DFT results

missing O atom with 2 F atoms added, near the boundary of amorphous ZrO2 on amorphous Al2O3 (0.1 Å into the amorphous Al2O3 from interface 1) was studied in TASK (remark: one site in one model; a metastable level in HSE06; the glass itself may hold the carrier; a nearby site is lower; a lower state of another sort isn't counted; includes a wider rearrangement of the stack; involves a charge at which the stack's own anions bond to each other; its depth differs with its charge; the same calculation in HSE06 missed its lab check), where its Fermi level above the amorphous ZrO2 VBM at which charge states +2 and +1 have equal formation energy equals 0.09 eV.